DFT results

When Pt2BeGe (Fm-3m) is calculated with GGA-PBE, the heat of formation is -0.29 eV atom⁻¹.